{"compound": "Sr3Ca3Pt3Ag2Au", "space_group": "C2", "system": "-1.2% biaxial strain in the (100) plane", "method": "r2SCAN", "remark": "without LO-TO splitting", "ω_max(Γ) [cm⁻¹]": 189}
{"compound": "Ge2HgNiY", "space_group": "I-4m2, No. 119", "system": "using the YNiHgSi2 cell parameters", "method": "LDA", "remark": "without LO-TO splitting", "ω_max(Γ) [cm⁻¹]": 328}